Computed values

According to r²SCAN, Sn$_{5}$Se$_{3}$Te$_{2}$ in Immm (on the lattice of Pb5Se3Te2) has a lowest optical phonon at the zone centre (negative if imaginary) of -89.68 cm⁻¹.
At the PET-OMAD-S (machine-learned potential) level, In3Ga2N5 in R3m shows a lowest optical phonon at the zone centre (negative if imaginary) of 54.03 cm⁻¹.